Simulation summary

## SnWO4 (space group Pnna)
DFT-r2SCAN results
distance to the next valence band: 0.00 eV

## B4 Ca1 Rh1 (space group Cmmm)
DFT-r2SCAN results
field gradient Vzz (Ca): 0.72 ×10²¹ V/m²
field gradient's asymmetry (Ca): 0.21
quadrupole coupling size (Ca): 0.713 MHz
highest NQR line (Ca): 0.152 MHz
field gradient Vzz (Rh): 7.95 ×10²¹ V/m²
field gradient's asymmetry (Rh): 0.36

## Au10 La1 Pt2 (space group Fmmm)
DFT-r2SCAN results
reflectance (450 nm): 54 %
reflectance (550 nm): 56 %
reflectance (633 nm): 58 %
reflectance (650 nm): 59 %

## CsCr2ThO8 (space group P-1)
r²SCAN+U results
mean Bader basin volume (Cs): 36.9 Å³
mean Bader basin volume (Cr): 7.7 Å³
mean Bader basin volume (Th): 19.1 Å³
mean Bader basin volume (O): 19.2 Å³

## Br2 Ni5 O12 Te4 (space group C2/c)
DFT-HSE06 results
calculated least direct gap: 3.98 eV
calculated band gap with spin-orbit coupling: 3.91 eV

## Co7 Fe1 Ir2 (space group P-1)
DFT-r2SCAN results
volume: 11.9 Å³/atom

## Au1 Rh1 Ta1 Ti1 (space group P4mm)
DFT-r2SCAN results
permittivity at 633 nm (ε1): 6.1
permittivity at 633 nm (ε2): 21

## Nb2 Pt1 S6 (space group C2/m)
r²SCAN+rVV10 results
remark: metallic, and in good metals electrons carry most of the heat
bulk over shear modulus: 1.70
longitudinal sound speed: 3.99 km/s
transverse sound speed: 2.29 km/s
mean sound speed: 2.54 km/s
Debye temperature: 282 K
minimum lattice thermal conductivity: 0.66 W/(m K)

## Gd2 Pt1 (space group Pnma)
DFT-r2SCAN results
calculated band gap with spin-orbit coupling: 0.00 eV

## ZnWN2 (space group P63/mmc)
r²SCAN+SOC results
valence spin splitting: 0.00 meV
valence spin splitting coefficient α: 0.00 eV Å
conduction spin splitting: 0.00 meV
conduction spin splitting coefficient α: 0.00 eV Å

## MgAg2 (space group Cmcm)
DFT-r2SCAN results
mean Bader basin volume (Mg): 6.2 Å³
mean Bader basin volume (Ag): 23.4 Å³

## Ga2 Ir1 Li2 Rh1 Ti2 (space group P-4m2)
DFT-r2SCAN results
electrons per atom (filled shells, Ti 3d): 2.8
band centre from the Fermi level (filled shells, Ti 3d): -1.67 eV
electrons per atom (filled shells, Rh 4d): 8.4
band centre from the Fermi level (filled shells, Rh 4d): -2.76 eV
electrons per atom (filled shells, Ir 5d): 8.0
band centre from the Fermi level (filled shells, Ir 5d): -2.99 eV

## O8 Pd1 Rb1 Ru2 (space group C2/m)
DFT-r2SCAN results
electron mass (along a): 1.1 m_e
electron mass (along b): 1.9 m_e

## C16H11FO4 (space group P-1)
DFT-HSE06 results
calculated band gap: 2.85 eV

## Mg1 Pd1 Pt1 (space group P63/mmc)
DFT-r2SCAN results
interband ε2 (0.5 eV): 66
interband ε2 (0.75 eV): 46
interband ε2 (1 eV): 38
interband ε2 (1.25 eV): 26
interband ε2 (1.5 eV): 19
interband ε2 (2 eV): 19

## VRhP (space group Pnma)
DFT-r2SCAN results
net moment: 0.00 μB/atom